DFT results

Compound, Space group, Case, Theory, Result
CaAuIn, No. 62, -, r2SCAN+rVV10, volumetric mass density 8.29 g/cm³; energy relative to the most stable decomposition products -44 meV per atom; E_coh per atom 3.64 eV per atom; density of states at the Fermi energy 0.38 per eV per atom
Ni2BiS, Pmma, (001) surface, "RPA, on RPBE's structures", adsorption energy of CO in the random phase approximation -0.06 eV
(101)-oriented HfFeSi surface, No. 62, -, r2SCAN, adsorption energy E_ads of H at the r2SCAN level -1.204 eV
Rb2Zn3O4, No. 15, -, r2SCAN, magnetic moment 0.00 μB per atom